DFT results

1. orthorhombic PtGe2(010)/rhombohedral InGaZnO4(11-20) interface: r²SCAN+rVV10 (remark: this method failed a lab check: work of separation) work of separation 1.52 J/m²
2. GdB6/Si(111) interface: r²SCAN interface energy 1.49 J/m²
3. Y0.7Sr0.3O1.35/4H-SiC stack: r²SCAN (remark: a learned potential made the glass) insulator density 4.737 g/cm³, insulator's optical permittivity 3.613
4. junction between ZnS0.375Te0.625 and Zn0.1875Mg0.8125S0.5625Te0.4375 on InP(110): HSE06 with spin–orbit coupling electron barrier from the first layer into the second 0.275 eV, hole barrier from the first layer into the second 0.593 eV, calculated first layer's gap 1.790 eV, calculated second layer's gap 2.658 eV